First-principles data

Task: estimate the DFT-r2SCAN result for a Zn_Ga-H_i pair in wurtzite gallium mononitride (charge 0, C3v symmetry, local vibrational mode: the highest of 3, mainly a stretch of N-H).
Answer: harmonic vibrational frequency 3511 cm^-1, harmonic wavenumber with deuterium substituted for the hydrogen atom of the defect 2554 cm^-1 and harmonic LVM frequency for ¹⁵N instead of ¹⁴N at one nitrogen located 1.01 Å from the defect hydrogen 3504 cm^-1

Task: estimate the DFT-PBEsol result for the band of the O-H stretch of hydrogen-bonded OH2 bonded to Al (the highest in wavenumber of 6 such; one mode per cell) on AlN(0001) with 0.75 ML OH and 0.25 ML H2O on the top-layer Al atoms (1.0 nm² cell) (remark: the slab has an unscreened polarization field).
Answer: harmonic frequency 3072 cm^-1

Q: What does r2SCAN+rVV10 give for the band of the scissor of CH2 bonded to C and three Ru (one mode per cell) at the reacting site before the step Et* + H* → C2H6 (earlier: C2H6 dissociates at a bond to H) on bare Ru(0001) (1.0 nm² cell) (remark: such values missed their lab check in r2SCAN+rVV10)?
A: The harmonic frequency is 1178 cm^-1 and the ω_harm (D in place of H) is 833 cm^-1.

Task: estimate the DFT-PBEsol result for the band of the antisymmetric deformation of CH3 bonded to Si (12 modes per cell) on amorphous SiO2 with 4.1 Si-CH3 per nm² (1.5 nm² cell) (remark: such values missed their lab check in r2SCAN+rVV10; one small patch, and a learned potential made the glass).
Answer: harmonic band position averaged over modes with intensities as weights 1388 cm^-1

Task: estimate the DFT-PBEsol result for the band of the umbrella of SiH3 bonded to Si (2 modes per cell) at the reacting site after the step Si2H6(g) → SiH3* + SiH3* (at the two atoms of one dimer (bare Si and bare Si)) on otherwise H-terminated Si0.25Ge0.75(001)-(2×1) (2.5 nm² cell) (remark: the product may have lower forms).
Answer: harmonic band position averaged over modes with intensities as weights 803 cm^-1

Task: estimate the rev-vdW-DF2 result for the band of the rock of CH3 bonded to Si (mixed with the antisymmetric Si-C stretch of CH3 bonded to Si; the 2nd highest in wavenumber of 3 such; 2 modes per cell) at the reacting site after the step Ge-H* + SiMe3(NMe2) → Ge-SiMe3* + HNMe2 on Ge(100)-(2×1), with one H on each dimer atom (1.3 nm² cell) (remark: the product may have lower forms).
Answer: harmonic band position averaged over modes with intensities as weights 729 cm^-1

Task: estimate the PBEsol at r2SCAN's lattice result for a Si_Hf-Cu_i pair in monoclinic hafnium dioxide (P21/c, no. 14) (charge +1, C1 symmetry, local vibrational mode: the only one, mainly a stretch of O-Si) (remark: its lab check passed, but had no case like this; the structure may be metastable in r2SCAN; may lie within the host's longitudinal optical band).
Answer: harmonic vibrational frequency 817 cm^-1

Task: estimate the ωB97X-D3(BJ) result for gaseous [LiCl]2 (name: lithium chloride dimer).
Answer: harmonic wavenumber of normal mode 1 of 6 in order of increasing frequency 181 cm^-1, harmonic wavenumber of normal mode 2 of 6 in order of increasing frequency 217 cm^-1, harmonic wavenumber of normal mode 3 of 6 in order of increasing frequency 396 cm^-1, harmonic wavenumber of normal mode 4 of 6 in order of increasing frequency 470 cm^-1, harmonic wavenumber of normal mode 5 of 6 in order of increasing frequency 488 cm^-1 and harmonic wavenumber of normal mode 6 of 6 in order of increasing frequency 554 cm^-1

Task: estimate the ωB97X-D3(BJ) result for gaseous ClNO⁺ (doublet, in loosely held pieces, cation of: nitrosyl chloride).
Answer: harmonic wavenumber of normal mode 1 of 3 in order of increasing frequency 156 cm^-1, harmonic wavenumber of normal mode 2 of 3 in order of increasing frequency 291 cm^-1 and harmonic wavenumber of normal mode 3 of 3 in order of increasing frequency 2412 cm^-1

Q: What does RPBE at r2SCAN's lattice give for a Sb_Si-N_i pair in diamond cubic elemental silicon (charge 0, Cs symmetry, local vibrational mode: the highest of 3)?
A: The harmonic vibrational frequency (64-site supercell, single k-point) is 983 cm^-1.

Q: What does rev-vdW-DF2 give for the band of the O-H stretch of OH bonded to two La (mixed with the O-H stretch of OH bonded to three La; one mode per cell) on hydroxylated h-La2O3(0001) slab carrying 10.0 OH groups per nm² (1.2 nm² cell) (remark: such values missed their lab check in r2SCAN+rVV10; one of several forms of this termination)?
A: The harmonic frequency is 3673 cm^-1.

Task: estimate the DFT-PBEsol result for the band of the antisymmetric N-H stretch of hydrogen-bonded NH2 bonded to N (mixed with the N-H stretch of NH bonded to Mo and N; one mode per cell) at the reacting site after the step N-MoF5* + N2H4 → N-MoF4(NHNH2)* + HF (earlier: MoF6 binds at N-H and loses F as HF; one surface proton had also moved) on β-Si3N4(0001) with 6.0 NH2 and 6.0 NH per nm² (1.5 nm² cell) (remark: such values missed their lab check in r2SCAN+rVV10; the product may have lower forms).
Answer: harmonic frequency 3435 cm^-1

Q: What does HSE06 at r2SCAN's lattice give for a H_i-N_i pair in 4H-carborundum (P63mc, no. 186) (4H polytype, charge +1, Cs symmetry, local vibrational mode: the highest of 5, mainly a stretch of C-H)?
A: The harmonic vibrational frequency is 3006 cm^-1.

Task: estimate the DFT-PBEsol result for the band of the O-H stretch of hydrogen-bonded OH bonded to two Al (one mode per cell) at the reacting site before the step O-MoF5* + H2O → O-MoF4(OH)* + HF (earlier: MoF6 binds at O-H and loses F as HF) on OH-terminated α-Al2O3(0001) with 15.3 bridging OH nm⁻² (1.4 nm² cell) (remark: such values missed their lab check in r2SCAN+rVV10).
Answer: harmonic frequency 3687 cm^-1

Task: estimate the ωB97X-D3(BJ) result for gaseous ScCl3⁺ (doublet, cation of: scandium trichloride).
Answer: harmonic wavenumber of normal mode 1 of 6 in order of increasing frequency 71 cm^-1, harmonic wavenumber of normal mode 2 of 6 in order of increasing frequency 77 cm^-1, harmonic wavenumber of normal mode 3 of 6 in order of increasing frequency 213 cm^-1, harmonic wavenumber of normal mode 4 of 6 in order of increasing frequency 302 cm^-1, harmonic wavenumber of normal mode 5 of 6 in order of increasing frequency 417 cm^-1 and harmonic wavenumber of normal mode 6 of 6 in order of increasing frequency 537 cm^-1

Q: What does ωB97X-D3(BJ) give for gaseous TaO(OH) (name: hydroxooxotantalum)?
A: The harmonic wavenumber of normal mode 1 of 6 in order of increasing frequency is 207 cm^-1, the harmonic wavenumber of normal mode 2 of 6 in order of increasing frequency is 450 cm^-1, the harmonic wavenumber of normal mode 3 of 6 in order of increasing frequency is 570 cm^-1, the harmonic wavenumber of normal mode 4 of 6 in order of increasing frequency is 736 cm^-1, the harmonic wavenumber of normal mode 5 of 6 in order of increasing frequency is 1043 cm^-1 and the harmonic wavenumber of normal mode 6 of 6 in order of increasing frequency is 3932 cm^-1.

Q: What does ωB97X-D3(BJ) give for gaseous IrBr3⁺ (quartet, cation of: iridium tribromide) (remark: a ground state's spin is unsure)?
A: The harmonic wavenumber of normal mode 1 of 6 in order of increasing frequency is 50 cm^-1, the harmonic wavenumber of normal mode 2 of 6 in order of increasing frequency is 71 cm^-1, the harmonic wavenumber of normal mode 3 of 6 in order of increasing frequency is 75 cm^-1, the harmonic wavenumber of normal mode 4 of 6 in order of increasing frequency is 287 cm^-1, the harmonic wavenumber of normal mode 5 of 6 in order of increasing frequency is 337 cm^-1 and the harmonic wavenumber of normal mode 6 of 6 in order of increasing frequency is 344 cm^-1.

Q: What does DFT-PBEsol give for the band of the O-H stretch of weakly hydrogen-bonded OH bonded to three Mg (one mode per cell) at the reacting site after the step O-H* + MoO2Cl2 → O-MoO2Cl* + HCl on hydroxylated MgO(111), with 13.1 bridging OH per nm² (0.9 nm² cell) (remark: such values missed their lab check in r2SCAN+rVV10; the product may have lower forms)?
A: The harmonic frequency is 3630 cm^-1.

Task: estimate the PBEsol at r2SCAN's lattice result for a V_O-H_i pair in zircon-type hafnium(IV) silicate (charge -3, C1 symmetry, local vibrational mode: the highest of 2, mainly a stretch of Hf-H).
Answer: harmonic vibrational frequency 1626 cm^-1

Task: estimate the ωB97X-D3(BJ) result for gaseous WO2 (name: tungsten dioxide).
Answer: harmonic wavenumber of normal mode 1 of 3 in order of increasing frequency 342 cm^-1, harmonic wavenumber of normal mode 2 of 3 in order of increasing frequency 1042 cm^-1 and harmonic wavenumber of normal mode 3 of 3 in order of increasing frequency 1095 cm^-1

Task: estimate the PBEsol at r2SCAN's lattice result for interstitial F in zinc-blende SiGe (F-43m) (an ordered alloy, charge -1, C3v symmetry, local vibrational mode: the 3rd highest of 3, 2-fold degenerate, in a phonon gap) (remark: its lab check passed, but had no case like this; the cell may be too small; may depend on the cell's size and k-points).
Answer: harmonic vibrational frequency 246 cm^-1